Calculated properties

* Ca₃Zn₈Ga (R3m, #160): r²SCAN bare intraband plasma frequency ħω_p 4.52 eV, minimum unscreened ħω_p over polarizations 4.37 eV, lowest plasmon energy ħω_pl 11.91 eV, −ε1/ε2 at 633 nm 1.1, solar absorptance αs (opaque) 22 %, T_lum (film thickness 10 nm) 19 %
* LaYGa₂Al₂ (P3̄m1, #164): r²SCAN bare intraband plasma frequency ħω_p 4.02 eV, minimum unscreened ħω_p over polarizations 3.50 eV, lowest plasmon energy ħω_pl 13.29 eV, solar absorptance αs (opaque) 50 %, T_lum (film thickness 10 nm) 29 %, spectral width of the indefinite-permittivity range 0.00 eV
* Sc₂MgN (Cmcm, #63): r²SCAN bare intraband plasma frequency ħω_p 3.04 eV, minimum unscreened ħω_p over polarizations 1.52 eV, lowest plasmon energy ħω_pl 12.55 eV, −ε1/ε2 at 633 nm 0.18, solar absorptance αs (opaque) 47 %, T_lum (film thickness 10 nm) 36 %
* Fe2Co (P4/mmm): r²SCAN bare intraband plasma frequency ħω_p 6.44 eV, minimum unscreened ħω_p over polarizations 6.32 eV, lowest plasmon energy ħω_pl 6.95 eV, solar absorptance αs (opaque) 38 %, T_lum (film thickness 10 nm) 23 %, spectral width of the indefinite-permittivity range 0.00 eV
* NiCu (P6₃/mmc, #194): r²SCAN bare intraband plasma frequency ħω_p 5.56 eV, minimum unscreened ħω_p over polarizations 4.85 eV, lowest plasmon energy ħω_pl 8.54 eV, −ε1/ε2 at 633 nm 0.52, solar absorptance αs (opaque) 32 %, T_lum (film thickness 10 nm) 23 %
* Rh3PdSn4 (Pm): r²SCAN bare intraband plasma frequency ħω_p 4.81 eV, minimum unscreened ħω_p over polarizations 3.18 eV, lowest plasmon energy ħω_pl 15.48 eV, solar absorptance αs (opaque) 44 %, T_lum (film thickness 10 nm) 29 %, spectral width of the indefinite-permittivity range 0.00 eV
* Ca₅Pd₄Au (P4/mmm, #123): r²SCAN bare intraband plasma frequency ħω_p 4.69 eV, minimum unscreened ħω_p over polarizations 4.36 eV, lowest plasmon energy ħω_pl 10.01 eV, −ε1/ε2 at 633 nm 1.5, solar absorptance αs (opaque) 31 %, T_lum (film thickness 10 nm) 49 %
* La2Mg4NiPd (Amm2): r²SCAN bare intraband plasma frequency ħω_p 3.13 eV, minimum unscreened ħω_p over polarizations 2.14 eV, lowest plasmon energy ħω_pl 11.10 eV, −ε1/ε2 at 633 nm 0.34, solar absorptance αs (opaque) 38 %, T_lum (film thickness 10 nm) 23 %
* ScZrPd (P4mm, #99): r²SCAN bare intraband plasma frequency ħω_p 3.87 eV, minimum unscreened ħω_p over polarizations 3.42 eV, lowest plasmon energy ħω_pl 11.89 eV, −ε1/ε2 at 633 nm 0.45, solar absorptance αs (opaque) 38 %, T_lum (film thickness 10 nm) 31 %
* Ba₂SrPt₉ (R3̄m, #166): r²SCAN bare intraband plasma frequency ħω_p 2.97 eV, minimum unscreened ħω_p over polarizations 2.36 eV, −ε1/ε2 at 633 nm 0.21, solar absorptance αs (opaque) 41 %, T_lum (film thickness 10 nm) 23 %, spectral width of the indefinite-permittivity range 0.00 eV
* Sc₆CSe₃S₂ (C2/m, #12): r²SCAN bare intraband plasma frequency ħω_p 3.53 eV, minimum unscreened ħω_p over polarizations 2.78 eV, lowest plasmon energy ħω_pl 19.05 eV, solar absorptance αs (opaque) 59 %, T_lum (film thickness 10 nm) 66 %, spectral width of the indefinite-permittivity range 0.29 eV
* TaCo₂Ru (P4/mmm, #123): r²SCAN bare intraband plasma frequency ħω_p 5.22 eV, minimum unscreened ħω_p over polarizations 4.64 eV, lowest plasmon energy ħω_pl 16.59 eV, solar absorptance αs (opaque) 39 %, T_lum (film thickness 10 nm) 13 %, spectral width of the indefinite-permittivity range 0.00 eV
* SiBiP (Cc, #9): r2SCAN+rVV10 bare intraband plasma frequency ħω_p 5.09 eV, minimum unscreened ħω_p over polarizations 0.35 eV, lowest plasmon energy ħω_pl 16.43 eV, solar absorptance αs (opaque) 51 %, T_lum (film thickness 10 nm) 47 %, spectral width of the indefinite-permittivity range 1.33 eV
* Au2PdGa (P4/mmm): r²SCAN bare intraband plasma frequency ħω_p 6.08 eV, minimum unscreened ħω_p over polarizations 5.23 eV, −ε1/ε2 at 633 nm 0.21, solar absorptance αs (opaque) 40 %, T_lum (film thickness 10 nm) 28 %, spectral width of the indefinite-permittivity range 0.00 eV
* Sr2BiZrO6 (P21/c): r²SCAN bare intraband plasma frequency ħω_p 2.31 eV, lowest plasmon energy ħω_pl 1.01 eV, onset of interband transitions 2.11 eV, optical transparency window width ΔE above the plasmon 1.10 eV, solar absorptance αs (opaque) 79 %, T_lum (film thickness 10 nm) 70 %
* TaCoPd (Cmcm, #63): r²SCAN bare intraband plasma frequency ħω_p 3.15 eV, minimum unscreened ħω_p over polarizations 2.64 eV, lowest plasmon energy ħω_pl 12.99 eV, solar absorptance αs (opaque) 46 %, T_lum (film thickness 10 nm) 17 %, spectral width of the indefinite-permittivity range 0.00 eV
* SrCaGa₄ (Immm, #71): r²SCAN bare intraband plasma frequency ħω_p 3.99 eV, minimum unscreened ħω_p over polarizations 3.19 eV, lowest plasmon energy ħω_pl 12.20 eV, −ε1/ε2 at 633 nm 0.02, solar absorptance αs (opaque) 52 %, T_lum (film thickness 10 nm) 37 %
* La₃NiPt₂Sn₃ (P6̄2m, #189): r²SCAN bare intraband plasma frequency ħω_p 2.43 eV, minimum unscreened ħω_p over polarizations 2.05 eV, lowest plasmon energy ħω_pl 13.49 eV, solar absorptance αs (opaque) 46 %, T_lum (film thickness 10 nm) 27 %, spectral width of the indefinite-permittivity range 0.00 eV
* Ti3V2Zn (P4/mmm): r²SCAN bare intraband plasma frequency ħω_p 1.80 eV, lowest plasmon energy ħω_pl 15.52 eV, solar absorptance αs (opaque) 47 %, T_lum (film thickness 10 nm) 24 %, spectral width of the indefinite-permittivity range 0.00 eV, mean imaginary dielectric constant ε₂ due to interband transitions at wavelengths of 800 to 2500 nm 33
* NaHgIn (P-6m2): r²SCAN bare intraband plasma frequency ħω_p 5.68 eV, minimum unscreened ħω_p over polarizations 5.00 eV, lowest plasmon energy ħω_pl 2.61 eV, optical transparency window width ΔE above the plasmon 0.00 eV, −ε1/ε2 at 633 nm 0.49, solar absorptance αs (opaque) 27 %
* NiHf₂N₂ (I4/mmm, #139): r²SCAN bare intraband plasma frequency ħω_p 4.98 eV, minimum unscreened ħω_p over polarizations 3.76 eV, lowest plasmon energy ħω_pl 18.69 eV, solar absorptance αs (opaque) 50 %, T_lum (film thickness 10 nm) 47 %, spectral width of the indefinite-permittivity range 0.00 eV
* Y₂Rh₂Ir₃B₄ (Fmmm, #69): r²SCAN bare intraband plasma frequency ħω_p 3.21 eV, minimum unscreened ħω_p over polarizations 2.74 eV, lowest plasmon energy ħω_pl 17.36 eV, solar absorptance αs (opaque) 49 %, T_lum (film thickness 10 nm) 24 %, spectral width of the indefinite-permittivity range 0.00 eV
* YIrGa₆ (P4/mmm, #123): r²SCAN bare intraband plasma frequency ħω_p 5.32 eV, minimum unscreened ħω_p over polarizations 4.95 eV, lowest plasmon energy ħω_pl 14.68 eV, −ε1/ε2 at 633 nm 0.04, solar absorptance αs (opaque) 37 %, T_lum (film thickness 10 nm) 19 %
* SrV₂As₂ (I4/mmm, #139): r²SCAN bare intraband plasma frequency ħω_p 2.93 eV, minimum unscreened ħω_p over polarizations 1.86 eV, lowest plasmon energy ħω_pl 15.71 eV, solar absorptance αs (opaque) 60 %, T_lum (film thickness 10 nm) 46 %, spectral width of the indefinite-permittivity range 0.00 eV